Computed values

orthorhombic SrRhPt (Imma, orthorhombic)
functional: r2SCAN
ρ: 11.03 g cm⁻³
E_hull (compound itself excluded from the hull): -52 meV per atom
cohesive energy (E_coh): 4.97 eV per atom
total DOS at the Fermi energy: 0.50 per eV per atom

hexagonal U₂Co₃Si (P6₃/mmc, hexagonal)
functional: r2SCAN
ρ: 13.39 g cm⁻³
E_hull (compound itself excluded from the hull): -60 meV per atom
cohesive energy (E_coh): 5.35 eV per atom
total DOS at the Fermi energy: 0.83 per eV per atom

tetragonal Ti₂CrH₆ (I4/mmm, tetragonal)
functional: PBE
ρ: 4.28 g cm⁻³
E_hull (compound itself excluded from the hull): 10 meV per atom
cohesive energy (E_coh): 3.46 eV per atom
total DOS at the Fermi energy: 0.40 per eV per atom

orthorhombic Na₂CuP (Cmcm, orthorhombic)
functional: r2SCAN
ρ: 3.01 g cm⁻³
E_hull (compound itself excluded from the hull): -37 meV per atom
cohesive energy (E_coh): 2.83 eV per atom

monoclinic LiOH·H₂O (Cm, monoclinic)
functional: r²SCAN+D4
ρ: 1.40 g cm⁻³
E_hull (compound itself excluded from the hull): 122 meV per atom
experiment: LiOH(H2O) (C2/m): density 1.51 g/cm³ (293 K)

ScMnH4 (P4/mmm), no spin
functional: r2SCAN
ρ: 4.22 g cm⁻³
cohesive energy (E_coh): 3.02 eV per atom
total DOS at the Fermi energy: 0.29 per eV per atom

orthorhombic GaSeBr (Pnnm, orthorhombic)
functional: r²SCAN+rVV10
ρ: 4.61 g cm⁻³
E_hull (compound itself excluded from the hull): 8 meV per atom
cohesive energy (E_coh): 3.23 eV per atom
experiment: GaSeBr (phase not stated): density 3.96 g/cm³

BaBe(OH)4 (I4cm)
functional: r²SCAN+rVV10
ρ: 3.61 g cm⁻³
E_hull (compound itself excluded from the hull): 40 meV per atom
cohesive energy (E_coh): 4.58 eV per atom

Ba2Tb2(CN2)5 (Cmcm)
functional: r²SCAN+rVV10
ρ: 3.71 g cm⁻³
E_hull (compound itself excluded from the hull): 69 meV per atom

cubic Cs₂TlCrCl₆ (Fm3̄m, cubic)
functional: PBE
ρ: 3.77 g cm⁻³
E_hull (compound itself excluded from the hull): 8 meV per atom
cohesive energy (E_coh): 3.15 eV per atom

RbGaF4 (Pmmn)
functional: r2SCAN
ρ: 4.37 g cm⁻³
E_hull (compound itself excluded from the hull): -19 meV per atom
cohesive energy (E_coh): 4.21 eV per atom

orthorhombic Hf₃Ni₂Os₃B₂ (Pmma, orthorhombic)
functional: r2SCAN
ρ: 15.47 g cm⁻³
E_hull (compound itself excluded from the hull): 21 meV per atom
cohesive energy (E_coh): 7.19 eV per atom
total DOS at the Fermi energy: 0.26 per eV per atom

hexagonal Sc₅Ga₃ (P6₃/mcm, hexagonal)
functional: r2SCAN
ρ: 4.29 g cm⁻³
cohesive energy (E_coh): 4.17 eV per atom

tetragonal K₂MnO₂ (I4/mmm, tetragonal)
functional: r²SCAN+U
ρ: 2.70 g cm⁻³

rhombohedral KCu(CN)₂ (R3̄m, rhombohedral)
functional: r2SCAN
ρ: 2.31 g cm⁻³
E_hull (compound itself excluded from the hull): 198 meV per atom
cohesive energy (E_coh): 4.98 eV per atom
experiment: KCu(CN)2 (P21/c): density 2.38 g/cm³

triclinic LuWO₄Cl (P1̄, triclinic)
functional: r2SCAN
ρ: 6.41 g cm⁻³
E_hull (compound itself excluded from the hull): -20 meV per atom
cohesive energy (E_coh): 6.33 eV per atom

cubic CoMnI (F4̄3m, cubic)
functional: r²SCAN+rVV10
ρ: 7.74 g cm⁻³
cohesive energy (E_coh): 2.90 eV per atom
total DOS at the Fermi energy: 0.08 per eV per atom

orthorhombic LiAlSi (Pnma, orthorhombic)
functional: LAK
ρ: 2.00 g cm⁻³
E_hull (compound itself excluded from the hull): 67 meV per atom
total DOS at the Fermi energy: 0.04 per eV per atom

tetragonal Sr₂CuAlO₄ (P4/mmm, tetragonal)
functional: r²SCAN+rVV10
ρ: 5.08 g cm⁻³
cohesive energy (E_coh): 5.61 eV per atom

trigonal Na₂NiF₆ (P321, trigonal)
functional: r²SCAN+U
ρ: 3.10 g cm⁻³
E_hull (compound itself excluded from the hull): -90 meV per atom

tetragonal KTlCl₄ (I4₁/a, tetragonal)
functional: r²SCAN+rVV10
ρ: 3.62 g cm⁻³
E_hull (compound itself excluded from the hull): -13 meV per atom
cohesive energy (E_coh): 2.84 eV per atom

triclinic RbAg₂NbS₄ (P1̄, triclinic)
functional: r²SCAN+rVV10
ρ: 4.27 g cm⁻³
E_hull (compound itself excluded from the hull): 25 meV per atom
cohesive energy (E_coh): 4.13 eV per atom

trigonal KLaMgSb₂ (P3m1, trigonal)
functional: r2SCAN
ρ: 4.09 g cm⁻³
cohesive energy (E_coh): 3.17 eV per atom

monoclinic Na₄CuNi₃O₈ (C2/m, monoclinic)
functional: r²SCAN+U
ρ: 4.84 g cm⁻³